| compound | method | electron drift velocity at breakdown [10⁷ cm/s] |
|---|---|---|
| 1 µm GaAs film with a doping density of 2 × 10^15 cm^-3 | PBE phonon scattering with HSE06-matched bands in an energy-diffusion equation | 0.512 |